Calculated properties

Crystal & Symmetry & Theory & Result \\
\hline
CsMgH3 & R-3m & N12 & average high-frequency dielectric constant 3.579; polarization-averaged long-wavelength refractive index 1.892; birefringence (ne − no) 0.000 \\
double perovskite Ba2ScNbO6 & Fm-3m & DFT-PBEsol & average high-frequency dielectric constant 5.245; polarization-averaged long-wavelength refractive index 2.290; birefringence (ne − no) 0.000 \\
Li2BaGeSe2S2 & Fmm2, No. 42 & EV93 & average high-frequency dielectric constant 4.796; polarization-averaged long-wavelength refractive index 2.190 \\
In2Ga2AlP5 & Imm2, No. 44 & DFT-r2SCAN & average high-frequency dielectric constant 9.059; polarization-averaged long-wavelength refractive index 3.010 \\